{"compound": "4H-SiC", "space_group": "P63mc", "system": "phosphorus–oxygen complex (P_Si–O_C), 4H polytype, charge +2, spin 1/2, on the hexagonal site of C and the quasi-cubic site of Si, about Cs symmetry, nucleus: Si with 4 C at 1.87 to 1.92 Å, 3.09 Å from the atom with the most spin, mean of 2 alike", "method": "HSE06 hybrid DFT", "∫(ρ↑ − ρ↓) dV over the atom's Voronoi cell [electrons]": 0.007, "s-orbital spin population in the atom's PAW sphere [electrons]": 0.001, "site-projected net spin of p character (PAW sphere) [electrons]": 0.002, "d-orbital spin population in the atom's PAW sphere [electrons]": 0.001}
{"compound": "Si", "system": "platinum–aluminum complex (Pt_Si–Al_Si), charge 0, spin 1/2, about C1 symmetry, nucleus: Si with 4 Si at 2.35 to 2.36 Å, 3.77 Å from the atom with the most spin", "method": "PBEsol on HSE06 geometries", "∫(ρ↑ − ρ↓) dV over the atom's Voronoi cell [electrons]": 0.029}
{"compound": "β-Si3N4", "system": "germanium substituting for nitrogen, charge -2, spin 1/2, on the N site with 3 Si at a mean 1.74 Å, about Cs symmetry, nucleus: Si with 3 N at 1.77 to 1.83 Å and 1 Ge at 2.19 Å, with the most spin", "method": "r2SCAN on HSE06 geometries", "remark": "this charge is never the stable one", "∫(ρ↑ − ρ↓) dV over the atom's Voronoi cell [electrons]": 0.315}
{"compound": "zinc blende Si0.5Ge0.5", "system": "silicon–germanium divacancy (V_Si–V_Ge), an ordered alloy, charge -1, spin 1/2, about C1 symmetry, nucleus: Ge with 4 Si at 2.41 to 2.60 Å, 5.32 Å from the atom with the most spin", "method": "r2SCAN on HSE06 geometries", "remark": "the ground state is unsure; sensitive to the k-mesh", "∫(ρ↑ − ρ↓) dV over the atom's Voronoi cell [electrons]": 0.032}
{"compound": "monoclinic ZrO2", "system": "iron substituting for zirconium, charge +1, spin 5/2, about C1 symmetry, nucleus: Fe with 6 O at 1.80 to 2.22 Å, part of the defect and with the most spin", "method": "HSE06 hybrid DFT", "∫(ρ↑ − ρ↓) dV over the atom's Voronoi cell [electrons]": 3.674, "s-orbital spin population in the atom's PAW sphere [electrons]": 0.024, "site-projected net spin of p character (PAW sphere) [electrons]": 0.026, "d-orbital spin population in the atom's PAW sphere [electrons]": 3.590}
{"compound": "m-HfO2", "system": "oxygen divacancy (V_O–V_O), charge +1, spin 1/2, on the O site with 4 Hf at a mean 2.20 Å and the O site with 3 Hf at a mean 2.08 Å, about C1 symmetry, nucleus: Hf with 6 O at 2.03 to 2.22 Å, with the most spin", "method": "DD-PBE0 on HSE06 geometries", "∫(ρ↑ − ρ↓) dV over the atom's Voronoi cell [electrons]": 0.226}
{"compound": "alpha-quartz SiO2", "space_group": "P3221", "system": "interstitial Fe, charge +2, spin 2, about C1 symmetry, nucleus: Si with 4 O at 1.60 to 1.68 Å, 3.6 Å from the atom with the most spin", "method": "HSE06 hybrid DFT", "∫(ρ↑ − ρ↓) dV over the atom's Voronoi cell [electrons]": 0.002, "s-orbital spin population in the atom's PAW sphere [electrons]": 0.001, "site-projected net spin of p character (PAW sphere) [electrons]": 0.001, "d-orbital spin population in the atom's PAW sphere [electrons]": 0.001}
{"compound": "orthorhombic Si2N2O", "space_group": "Cmc21", "system": "hydrogen–hydrogen complex (H_i–H_i), charge +1, spin 1/2, about C1 symmetry, nucleus: Si with 1 O at 1.62 Å and 3 N at 1.72 to 1.73 Å, 2.72 Å from the atom with the most spin", "method": "DD-PBE0 on HSE06 geometries", "remark": "this charge is never the stable one", "∫(ρ↑ − ρ↓) dV over the atom's Voronoi cell [electrons]": -0.002}
{"compound": "HfZrO4", "space_group": "Pc", "system": "Si on Hf's site, polar orthorhombic phase, Hf and Zr in alternate (001) planes, charge -1, spin 1/2, about C1 symmetry, nucleus: O with 1 Si at 1.67 Å, 1 Hf at 2.17 Å and 1 Zr at 2.24 Å, 1.67 Å from the atom with the most spin", "method": "r2SCAN on HSE06 geometries", "∫(ρ↑ − ρ↓) dV over the atom's Voronoi cell [electrons]": 0.063}
{"compound": "rutile SnO2", "space_group": "P42/mnm", "system": "vacancy of Sn, charge -1, spin 1/2, about C1 symmetry, nucleus: Sn with 6 O at 1.95 to 2.10 Å, 4.43 Å from the atom with the most spin", "method": "DD-PBE0 on HSE06 geometries", "remark": "the state is in doubt", "∫(ρ↑ − ρ↓) dV over the atom's Voronoi cell [electrons]": 0.000}
{"compound": "InP", "system": "oxygen substituting for phosphorus, charge 0, spin 1/2, about Td symmetry, nucleus: P with 4 In at 2.56 Å, 7.23 Å from the atom with the most spin, mean of 12 alike, the higher in isotropic coupling's size of 2 such", "method": "r2SCAN on HSE06 geometries", "∫(ρ↑ − ρ↓) dV over the atom's Voronoi cell [electrons]": 0.001}